DFT results

HSE06 predicts that a defect pair of F incorporated on the O sublattice and a H interstitial defect in m-ZrO2 (charge +1, spin 1/2, on the O site with 3 Zr at a mean 2.09 Å, about C1 symmetry, nucleus: Zr with 7 O at 2.07 to 2.31 Å, 3.31 Å from the atom with the most spin) (remark: hardly checked against measurements for such a metal; this charge is never the stable one; much of the isotropic part may be the PAW potential's error; the isotropic part is numerically unsure by about 3 MHz; the orbital term is left out, and may be large; the isotropic part lacks core polarization) has a ⁹¹Zr principal hyperfine coupling constant of smallest magnitude of 6.44 MHz, a zirconium-91 principal hyperfine coupling (intermediate in magnitude) of 9.93 MHz and a zirconium-91 principal hyperfine coupling (largest in magnitude) of 12.6 MHz.